Computed values

## AlMe2Cl adsorbed on chlorinated monoclinic HfO2(-111), with 2.3 terminal Cl and 6.9 bridging Cl per nm², molecularly adsorbed at 0.76 per nm²
RPBE-D3//r²SCAN+rVV10 results
remark: not checked against measurements
ΔE_ads relative to ½ [Al(CH3)2Cl]2(g): -0.08 eV

## low-density amorphous InGaZnO4 (4.75 g/cm³), O atom (of a hydroxyl; neighbours Ga at 1.82 Å (which has 4 O), In at 2.24 Å (6 O); H at 1.006 Å; 1.01 Å from the defect) at interstitial H (charge -1; as a hydroxyl; nearest metals Ga at 2.4 Å, In at 2.5 Å, In at 2.6 Å, In at 2.8 Å and Ga at 3.0 Å)
HSE06 ΔSCF on r²SCAN geometries results
remark: a learned potential made the glass; it may ionize in a larger cell; metals trap two of the electrons, and in HSE06 such forms are almost never as stable as charge +1; without the cell's charged background, about 0.2 eV higher per unit of positive charge
E_B(O 1s) − ⟨E_B(O 1s, defect-free film)⟩: 0.78 eV

## atomic Cl adsorbed on GaN(0001), with three Cl for every four top Ga atoms, areal density of adsorbates: 0.95 nm⁻²
HSE06-D3//r²SCAN+rVV10 results
remark: not checked against measurements; the slab has an unscreened polarization field; at best metastable, as a reacted form is lower in r2SCAN+rVV10
adsorbate binding energy E_b (more negative = stronger binding): -0.83 eV
E(adsorbate/surface) − E(surface) − ½E(Cl2): 0.48 eV

## diamond cubic elemental silicon, N interstitial defect (N_{i}), 1×10²⁰ cm⁻³ of defects in the +1 charge state, neglecting phonon-carrier scattering
r²SCAN + T-matrix and Boltzmann transport results
remark: this method missed its lab check on dopants that give free carriers; rough, as an atom is too loosely held to be harmonic
average phonon-defect scattering rate at 1 THz: 0.74 ns⁻¹
average phonon-defect scattering rate at 1.5 THz: 7.6 ns⁻¹
average phonon-defect scattering rate at 2 THz: 150 ns⁻¹
average phonon-defect scattering rate at 3 THz: 43 ns⁻¹
average phonon-defect scattering rate at 4 THz: 99 ns⁻¹
average phonon-defect scattering rate at 6 THz: 89 ns⁻¹

## alpha-quartz silicon(IV) oxide (P3_221), B-Hf pair (BSi–HfSi), in the q = -1 charge state
r2SCAN results
remark: such values missed their lab check
initial-state O 1s core-level binding energy shift relative to the pristine crystal for an atom 0.7 Å from the defect center: -2.23 eV
initial-state O 1s core-level binding energy shift relative to the pristine crystal for an atom 2.0 Å from the defect center: -1.90 eV
initial-state O 1s core-level binding energy shift relative to the pristine crystal for an atom 2.5 Å from the defect center: -1.99 eV
initial-state O 1s core-level binding energy shift relative to the pristine crystal for an atom 2.6 Å from the defect center: -1.28 eV
initial-state O 1s core-level binding energy shift relative to the pristine crystal for an atom 2.7 Å from the defect center: -1.96 eV
initial-state O 1s core-level binding energy shift relative to the pristine crystal for an atom 2.9 Å from the defect center: -1.28 eV

## W(CO)6_ads on tungsten (110)
optB88-vdW//rev-vdW-DF2 results
remark: the same calculation in rev-vdW-DF2 missed its lab check
adsorption energy ΔE_ads (exothermic negative): -0.50 eV
formation energy taking W(s), CH4(g), H2O(g) and H2(g) as the reference states: 10.33 eV

## NH2 on CH-precovered Ru(0001) (9.8 CH/nm²), 1.02 nm² surface supercell
rev-vdW-DF2 results
sum of net atomic Bader charges over the adsorbate: -0.31 e
adsorbate-induced work function change: -0.28 eV
highest harmonic wavenumber of the adsorbate: 3404 cm^-1

## 2H-aluminium nitride, Ag interstitial defect (Ag_{i})
HSE06 results
remark: a lower state may be missing; less sure for a partly filled d or f shell; the host's gap may be too narrow; this method missed its lab check
(2+/1+) CTL above the VBM: 0.34 eV
(2+/1+) CTL below the CBM: 5.25 eV
(1+/1-) CTL above the VBM: 4.94 eV
(1+/1-) CTL below the CBM: 0.65 eV